Computed values

compound; system; functional; remark; result
amorphous SiO2 with 4.1 OH per nm²; "S atom (in C2H5S; bonded to C, and to Si of the surface) of the adsorbed product of the step OH* + EtSH → SEt* + H2O, coverage 0.69 per nm²"; HSE06 ΔSCF on r2SCAN+rVV10 geometries; "its lab check passed, but had no case like this; one small patch, and a learned potential made the glass; the surface is metastable, as it has a lower form; the product may have lower forms"; core-level S 2p3/2 binding energy (from the vacuum level of the adsorbate-free surface, calibrated to one measured line) 168.41 eV
bare Pnma-NiSi(010) (shortest cell edge along b); S atom (bonded to 2 C, and to Si of the surface) of intact adsorbed thiophene, coverage 0.89 per nm²; r2SCAN ΔSCF on r2SCAN+rVV10 geometries; "its lab check passed, but had no case like this; the thin slab distorts; the surface is metastable, as it has a lower form"; core-level S 2p3/2 binding energy (from the Fermi level, calibrated to one measured line) 163.62 eV
bare Co(0001) surface; "S atom (in C4H9S; bonded to C, and to 3 Co of the surface) of reacted BuSH (split into C4H9S (on Co) and H (on Co)), coverage 1.19 per nm²"; PBEsol ΔSCF on r2SCAN+rVV10 geometries; "its lab check passed, but had no case like this; other products may be lower"; core-level S 2p3/2 binding energy (from the Fermi level, calibrated to one measured line) 162.21 eV
bare monoclinic HfO2(001); "S atom (in SH; bonded to H, and to Hf of the surface; accepting an H bond from O) of reacted H2S (split into SH (on Hf) and H (on O)), coverage 0.95 per nm²"; r2SCAN ΔSCF on r2SCAN+rVV10 geometries; "its lab check passed, but had no case like this; the surface is metastable, as it has a lower form; other products may be lower"; core-level S 2p3/2 binding energy (from the vacuum level of the adsorbate-free surface, calibrated to one measured line) 167.71 eV
Si(100)-(2×1), with one Cl on each dimer atom; "S atom (in O2S; bonded to 2 O, and to Si of the surface) of reacted SO2 (inserted into a surface Si-Si bond), coverage 0.85 per nm²"; HSE06 ΔSCF on r2SCAN+rVV10 geometries; "its lab check passed, but had no case like this; other products may be lower; less sure, as electrons probably drifted into a level that the hole pulls down"; core-level S 2p3/2 binding energy (from the vacuum level of the adsorbate-free surface, calibrated to one measured line) 171.11 eV
bare Rh(111); "S atom (in OS; bonded to O, and to 3 Rh of the surface) of reacted SOCl2 (split into OS (on Rh) and 2 × Cl (on Rh)), coverage 1.01 per nm²"; r2SCAN ΔSCF on r2SCAN+rVV10 geometries; other products may be lower; core-level S 2p3/2 binding energy (from the Fermi level, calibrated to one measured line) 163.92 eV
amorphous Al₂O₃ surface at a coverage of 7.2 OH per nm²; "S atom (in a molecule with no bond to the surface; bonded to H and C) of intact adsorbed PhSH, coverage 0.90 per nm²"; r2SCAN ΔSCF on r2SCAN+rVV10 geometries; "its lab check passed, but had no case like this; one small patch, and a learned potential made the glass; the surface is metastable, as it has a lower form"; core-level S 2p3/2 binding energy (from the vacuum level of the adsorbate-free surface, calibrated to one measured line) 169.52 eV
Ru(0001), with a quarter layer of O in hcp hollows (2×2); "S atom (in CH3O3S; bonded to 3 O and C) of reacted MeSO3H (split into CH3O3S (on Ru) and H (on O)), coverage 0.99 per nm²"; r2SCAN ΔSCF on r2SCAN+rVV10 geometries; "its lab check passed, but had no case like this; other products may be lower"; core-level S 2p3/2 binding energy (from the Fermi level, calibrated to one measured line) 168.51 eV
bare RuAl(110); "S atom (in FS; bonded to F, and to 2 Ru of the surface) of reacted SF4 (split into FS (on Ru), F (on Al) and 2 × F (on Al and Ru)), coverage 1.00 per nm²"; PBEsol ΔSCF on r2SCAN+rVV10 geometries; "its lab check passed, but had no case like this; other products may be lower"; core-level S 2p3/2 binding energy (from the Fermi level, calibrated to one measured line) 163.10 eV
bare W(110); S atom (bonded to 3 W of the surface) of reacted thiophene (split into C4H4 (on W) and S (on W)), coverage 0.88 per nm²; PBEsol ΔSCF on r2SCAN+rVV10 geometries; "its lab check passed, but had no case like this; other products may be lower"; core-level S 2p3/2 binding energy (from the Fermi level, calibrated to one measured line) 161.79 eV
bare Mo(110) surface; "S atom (in C2H5S; bonded to C, and to 3 Mo of the surface) of the adsorbed product of the step EtSH → SEt* + H* (EtSH dissociates at a bond to H), coverage 0.89 per nm²"; RPBE ΔSCF on r2SCAN+rVV10 geometries; "its lab check passed, but had no case like this; the product may have lower forms"; core-level S 2p3/2 binding energy (from the Fermi level, calibrated to one measured line) 162.79 eV
bare Ir(111) surface; S atom (bonded to H and C, and to Ir of the surface) of intact adsorbed MeSH, coverage 0.98 per nm²; r2SCAN ΔSCF on r2SCAN+rVV10 geometries; its lab check passed, but had no case like this; core-level S 2p3/2 binding energy (from the Fermi level, calibrated to one measured line) 163.73 eV
clean amorphous InGaZnO₄ surface; S atom (bonded to H and C, and to Ga of the surface) of intact adsorbed EtSH, coverage 0.86 per nm²; r2SCAN ΔSCF on r2SCAN+rVV10 geometries; "its lab check passed, but had no case like this; one small patch, and a learned potential made the glass; at best metastable, as a reacted form is lower"; core-level S 2p3/2 binding energy (from the vacuum level of the adsorbate-free surface, calibrated to one measured line) 169.50 eV
hydroxyl-covered MgO(111) bearing 13.1 bridge-bonded OH per nm²; "S atom (in CH3O3S; bonded to 3 O and C) of the adsorbed product of the step OH* + MeSO3H → O3SMe* + H2O, coverage 1.09 per nm²"; PBEsol ΔSCF on r2SCAN+rVV10 geometries; "its lab check passed, but had no case like this; the product may have lower forms"; core-level S 2p3/2 binding energy (from the vacuum level of the adsorbate-free surface, calibrated to one measured line) 171.34 eV
clean TiN(100); S atom (bonded to 2 C, and to Ti of the surface) of intact adsorbed thiophene, coverage 0.86 per nm²; PBEsol ΔSCF on r2SCAN+rVV10 geometries; its lab check passed, but had no case like this; core-level S 2p3/2 binding energy (from the Fermi level, calibrated to one measured line) 163.11 eV
clean CoSi₂(111) with the surface stacking sequence Si/Co/Si; S atom (bonded to 2 C, and to Co of the surface) of intact adsorbed thiophene, coverage 0.91 per nm²; PBEsol ΔSCF on r2SCAN+rVV10 geometries; its lab check passed, but had no case like this; core-level S 2p3/2 binding energy (from the Fermi level, calibrated to one measured line) 163.56 eV